Computed values

When the Ge–Mg complex (Ge_Al–Mg_Al) in aluminum nitride (charge +1, spin 1/2, about Cs symmetry, nucleus: Al with 4 N at 1.87 to 1.91 Å, 1.91 Å from the atom with the most spin) is calculated with r²SCAN on HSE06 geometries, the ²⁷Al quadrupolar coupling constant is 4.83 MHz and the atomic spin population (Voronoi partitioning) is -0.003 electrons. We ran HSE06 on the N–Ti complex (N_O–Ti_Hf) in orthorhombic hafnia in Pca21 (charge 0, spin 1/2, on the O site with 3 Hf at a mean 2.10 Å, about C1 symmetry, nucleus: O with 3 Hf at 2.04 to 2.15 Å, 2.86 Å from the atom with the most spin) (remark: this charge is never the stable one; the electron may be partly the host's own) and found that its smallest-magnitude principal value of the ¹⁷O hyperfine tensor is -3.76 MHz, its intermediate-magnitude principal value of the ¹⁷O hyperfine tensor is -3.83 MHz, its largest-magnitude principal value of the ¹⁷O hyperfine tensor is -13.1 MHz and its core spin-polarisation contribution to A_iso(¹⁷O) is 2.31 MHz. We ran LAK ΔSCF on r²SCAN geometries on a Hf atom (bonded to 6 O at 2.08 to 2.38 Å; 3.9 Å from the defect's centre; 2.8 Å into the monoclinic HfO2(010) from the electrode's outer plane) at H on O's site (1.8 Å into the monoclinic HfO2(010) from the electrode's outer plane) in a stack of m-HfO2(010) between Mo(110) electrodes (remark: atoms' shifts narrowly missed their lab check; one small model of the interface; atoms move off their sites; a final state screened by an electron from the metal, up to 1 eV under the poorly screened one; the oxide's binding energies are probably too high) and found that its Hf 4f binding energy relative to gas-phase HfF4 (solid referenced to the Fermi level, gas to the vacuum level) is -8.87 eV. We ran harmonic transition-state theory on rev-vdW-DF2 on the conversion of surface-bound HCOOH to surface-bound CHOH and one O adatom on Mo(110) with acac preadsorbed at an areal density of 2.3 nm⁻² (1.75 nm² cell, acac: acetylacetonate) (remark: this method missed its lab check on clean surfaces' barriers; the layer has a lower arrangement that the search missed; any barrier to entering the layer is left out) and found that its log10 of the reactive sticking probability at 300 °C, assuming no blocking by the layer is 0.0. We ran HSE06-D3(BJ)//r²SCAN+rVV10 on the reaction O-H* + Si2Cl6 → O-Si(SiCl3)Cl2* + HCl (first ligand exchange; SiCl3 = trichlorosilyl) on dried amorphous SiO2, with strained, exposed Si and 1.4 free OH per nm² (1.45 nm² surface cell) (remark: r2SCAN+rVV10 missed its lab check on barriers; includes a rearrangement after desorption; may bind too strongly, as part of the slab is held; one patch of a glass that a learned potential made) and found that its effective barrier with desorption included (largest climb from any state to a later one along the reaction path) is 0.98 eV. We ran PBEsol on r²SCAN geometries on a recoiling Te atom in Sb2Te3 (tetradymite structure, bonded to 6 Sb, 140-atom cell at 0 K, at r2SCAN+rVV10's lattice, kicked along [0.09 0.91 -1 -0.23], 41° from pointing at a bonded neighbour, on a line that passes 0.9 Å from the Te atom 4.3 Å ahead, one trajectory after a recoil of 17.2 eV) (remark: not checked against measurements) and found that its stored defect energy after relaxation is 3.19 eV. When Li on Al's site in zinc-blende AlP in F-43m (with the pure elements as reservoirs) is calculated with HSE06 (remark: not checked against measurements), the E_form (EF at midgap) is 2.52 eV, the equilibrium charge state for a mid-gap Fermi level is -2 e, the ΔEf(q = +1) with the Fermi energy at the VBM is 3.21 eV, the ΔEf(q = 0) with the Fermi energy at the VBM is 3.23 eV, the ΔEf(q = -1) with the Fermi energy at the VBM is 3.90 eV and the ΔEf(q = -2) with the Fermi energy at the VBM is 4.80 eV. When Mg on Ga's site next to S on P's site in zinc-blende GaP in F-43m (in its lowest form at each charge) is calculated with DD-r²SCAN (remark: not checked against measurements), the V_rel (q = 0) is 7.0 Å³, the rate of change of formation energy with (001) in-plane biaxial tensile strain at charge 0 is -46 meV/%, the lowest slope of formation energy vs. tensile strain among defect orientations, uniaxial stress along [110], charge 0 is -25 meV/% and the strain sensitivity of the defect formation energy under [110] uniaxial tensile stress, signed maximum over orientations (q = 0) is -20 meV/%. We ran r²SCAN+rVV10 on a vacuum-separated ZrO2 (111) slab containing 6 cation planes and constructed from the non-centrosymmetric orthorhombic structure (space group Pca2_1) (polar axis c, with 1 × (OH⁻ added on the positive face and H⁺ added on the negative face), doped with 2 N for O and 1 O vacancy per 46 Å² cell, dopants in the outermost cation layer at the polarization's negative face) (remark: not checked against measurements; includes a lasting rearrangement of the host; sensitive to the arrangement of H; the k-mesh can miss a band edge) and found that its ionization potential of the positively poled surface is 6.24 eV, its ionisation energy I of the surface with negative bound charge is 6.03 eV, its P+ surface electron affinity is 2.49 eV, its electron affinity of the negative polar surface is 2.28 eV and its calculated energy gap (counting any surface states) is 3.75 eV. When a Zn atom (bonded to 4 O; 3.83 Å from the defect) at an O vacancy (charge 0; the missing O was bonded to 1 In and 2 Zn; nearest metals Zn at 1.2 Å, In at 1.8 Å, Zn at 2.5 Å, Zn at 3.3 Å and Zn at 3.3 Å) in amorphous multicomponent oxide with In, Ga and Zn cations in a mole ratio of 2:1:3 is calculated with LAK on r²SCAN geometries (remark: such values missed their lab check; a learned potential made the glass), the QCC C_Q for Zn-67 is 25.4 MHz. When the etch step COF2(g) → COF (on 1 As) + F (on 1 Ga) (COF2 breaking its C-F bond) on bare GaAs(110) (1.35 nm² cell) is calculated with r²SCAN+rVV10 (remark: not checked against measurements; the path starts from an adduct; the saddle covers only a later part of the step), the energy barrier from the adsorbed reactants to the transition state is 0.16 eV, the E(TS) − E(separated reactants) is -0.34 eV and the effective barrier (largest energy rise from an earlier to a later state along the pathway) is 0.16 eV. We ran TASK on r²SCAN+rVV10 geometries on ferroelectric orthorhombic (Pca2_1) Hf0.5Zr0.5O2(001) sandwiched between RuAl(110) electrodes under short-circuit conditions (8 ML (cation planes), ordered, CsCl-type RuAl strained in-plane to the film, sharp interfaces, single domain, cubic-fluorite reference for P, 1/2 extra H per terminal cation at the top interface, P toward the top interface) (remark: not checked against measurements) and found that its Δ(E_CBM − EF) at the top interface relative to the stoichiometric termination is 0.22 eV.